According to DFT-PBEsol, interstitial N diffusion in ZB GaAs (path: the lowest for long-range travel, charge -1) (remark: the same calculation in r2SCAN missed its lab check) has a lowest principal value of the elastic dipole difference, saddle point minus orientation-averaged ground state (positive = expansive) of -2.8 eV, an intermediate principal value of the saddle-point elastic dipole tensor relative to the orientation-averaged ground state (positive = expansive) of 4.4 eV and a ΔP$_{max}$, largest principal elastic dipole of the transition state after subtracting the orientation-averaged ground-state dipole (positive for dilatation of the crystal) of 5.2 eV.